According to a test of r2SCAN+rVV10's magnetic order (no splitting calculated), BaMnF4 in Cmc2_1 has a HSE06 mean altermagnetic band splitting of 0.000 eV.
At the HSE06 level, LiAc2TaO6 in P2_1/c shows a computed minimum direct energy gap of 5.80 eV, a calculated density of 9.08 g/cm^3 and a formation energy with respect to competing phases of -16 meV atom⁻¹.
At the r2SCAN+rVV10 level, CsKH2 in I4_1/amd shows a volume of 27.0 Å3/atom.
According to r2SCAN+D4, Si5H6Cl8 in Cm has a volume of 23.4 Å3/atom.
At the r2SCAN+rVV10 level, Ni3FeO4 in I4/mmm shows a volume of 9.3 Å3/atom.
According to r2SCAN+U+V, LiMnCrF6 in P4_2nm (element: Mn) has a mean U_LR (r2SCAN) of 5.06 eV and an average metal–ligand intersite Hubbard V from linear response (r2SCAN) of 1.21 eV.
According to r2SCAN+rVV10, CuS2 in Pnnm has a calculated density of 4.38 g/cm^3, a formation energy with respect to competing phases of -20 meV atom⁻¹, a cohesive energy of 3.64 eV atom⁻¹ and a Fermi-level density of states of 0.41 per eV per atom. When CuS2 (pyrite type, Pa-3) is measured, the density is 4.24 g/cm³.
At the a learned potential, on a structure that the potential relaxed and DFT didn't level, LiMgGaH6 in P4_2nm shows a V_MLIP (MLIP-relaxed geometry, not DFT-relaxed) of 8.84 Å3/atom, a formation energy from a machine-learning potential on its own relaxed structure without DFT relaxation of -0.075 eV atom⁻¹ and a MLP-predicted formation energy with respect to competing phases for a structure relaxed by the MLP only, without DFT of 123 meV atom⁻¹.
At the r2SCAN+rVV10 level, LiO3 in Imm2 shows a ΔE_f of -0.71 eV atom⁻¹.
At the r2SCAN+U+rVV10 level, V2O3(OH) in Pm shows a volume of 9.0 Å3/atom.
At the r²SCAN level, OsCuAl2 in Cmme shows a ΔE_f of -0.40 eV atom⁻¹.
At the r²SCAN level, Sc5OsSn3 in P63/mcm shows a computed VBM–CBM gap of 0.00 eV.